Calculated properties

## anti-Ruddlesden-Popper OP2Sr4
r2SCAN+rVV10 results
calculated smallest direct gap: 1.601 eV

## Sn3SO6 (P21/m)
DFT (LDA) results
formation energy: -1.5 eV/atom

## Co2Fe2NiPd3 (No. 10)
PET-OMat-S (machine-learned potential) results
shear modulus (Hill average): 77.62 GPa
Young's modulus (Hill average): 196.8 GPa
Poisson's ratio (Hill average): 0.268
longitudinal speed of sound in a polycrystal: 5.019 km/s
transverse speed of sound in a polycrystal: 2.826 km/s
elastic Debye temperature: 398.4 K

## O2Si (No. 141), -1.6% uniaxial strain along [100]
HSE06@PBE results
calculated band gap: 8.0 eV
experiment: unstrained O2Si (quartz, P3121): band gap = 9.0 eV (approximate)

## HfO4Si (No. 65), +1.5% shear strain between [010] and [100]
GW (G0W0@PBE) results
calculated smallest direct gap: 3.850 eV

## CrCsF6K (No. 186)
DFT (r2SCAN) results
magnetic moment: 0.2 μB/atom

## As4CsFe4Rb (No. 65), -3.6% biaxial strain in the (100) plane, other dimensions held
PET-OMat-S (machine-learned potential) results
energy relative to the unstrained cell: 17.09 meV/atom
mean in-plane stress, positive in tension: -3.934 GPa

## O4SiTi (No. 216)
LDA+U results
shear modulus (Hill average): 23.50 GPa
Young's modulus (Hill average): 65.98 GPa
elastic constant C11: 135.1 GPa
elastic constant C12: 104.3 GPa
elastic constant C44: 31.20 GPa

## LiMgPd2 (No. 225)
DFT-PBE results
bulk modulus: 85 GPa

## Ta5WN6 (Pmm2)
rev-vdW-DF2 results
density of states within about 0.4 eV of the Fermi level: 0.204 states/eV per atom

## PdPt (No. 227)
DFT (LDA) results
density: 17.28 g/cm³
mean distance to the nearest neighbour: 2.736 Å
lattice constant a: 7.740 Å

## GaPO4 (C2221), +0.8% uniaxial strain along [010]
DFT-PBEsol results
electron effective mass: 0.54 m_e

## CsO9Ti3V (No. 31)
DFT (r2SCAN) results
magnetic moment: 0.0 μB/atom

## Cd3PbS3Se (No. 156)
DFT-PBE results
volume: 29 Å³/atom

## Al10Ba10InSb (No. 25)
MACE-MPA-0 (machine-learned potential) results
formation energy: -0.4 eV/atom

## FeZnAsCl (Cm)
DFT-PBE results
largest spin moment on one atom: 3.026 μB